formula	symmetry	functional	orbital moment per Fe atom (M ∥ c) [μB]	m_orb(Fe) for M ∥ a [μB]	m_orb(Ir) for M ∥ a [μB]
tetragonal Fe₂IrGa	P4/mmm	r2SCAN + spin-orbit coupling	0.079	0.083	0.060